[r²SCAN] amorphous InGaZnO4 of low density (5.53 g/cm³), Zn atom (bonded to 4 O; 2.38 Å from the defect) at an O vacancy holding two H (charge +2; as one H on metal and a hydroxyl; the missing O was bonded to 1 In and 2 Ga; nearest metals Ga at 1.7 Å, In at 2.2 Å, Ga at 2.5 Å, Zn at 3.0 Å and Ga at 3.5 Å) (remark: not checked against measurements; a learned potential made the glass; without the cell's charged background, about 0.2 eV higher per unit of positive charge; with the core hole its sign may differ): initial-state Zn 1s core-level shift (CLS) from the mean Zn binding energy in the defect-free film = 0.32 eV, Zn 1s BE shift (initial state only, same atom, defective minus pristine) = 0.59 eV
[r²SCAN] amorphous multicomponent oxide with In, Ga and Zn cations in a mole ratio of 2:1:3, Zn atom (bonded to 5 O; 2.94 Å from the defect) at interstitial H (charge +1; as a hydroxyl; nearest metals Zn at 2.5 Å, In at 2.7 Å, In at 2.7 Å, In at 2.7 Å and Zn at 2.9 Å) (remark: not checked against measurements; a learned potential made the glass; includes a lasting rearrangement of the glass; without the cell's charged background, about 0.2 eV higher per unit of positive charge; with the core hole its sign may differ): initial-state Zn 1s core-level shift (CLS) from the mean Zn binding energy in the defect-free film = -0.21 eV, Zn 1s BE shift (initial state only, same atom, defective minus pristine) = 0.11 eV